Within r2SCAN, at 300 K with vibrations, B8TiV3 (P6/mmm, no. 191) is found to have a r2SCAN volume at 300 K including vibrational effects of 8.03 A^3/atom.